First-principles data

formula  symmetry  experimental value  theory  ΔEf [eV per atom]
Mo8W2Ta  C2/m, no. 12  -  DFT-r2SCAN  -0.05
V2MgCuBa2F14  C2/c, no. 15  -  r²SCAN+U  -3.41
Pd2Sr3Ge3  Cmcm, no. 63  -  DFT-r2SCAN  -0.68
CrCu13Si3S16  P-43n, no. 218  -  DFT-r2SCAN  -0.53
AgMn4O8  I4/m  -  r²SCAN+U  -1.71
LaRb3Sb2Te6  C2/m, no. 12  -  r²SCAN+rVV10  -0.97
Be3N2  P63/mmc  formation enthalpy -571.1 kJ/mol (hexagonal, 298.15 K)  DFT-r2SCAN  -1.19
Sn2PdNiZr2  Pm, no. 6  -  DFT-r2SCAN  -0.80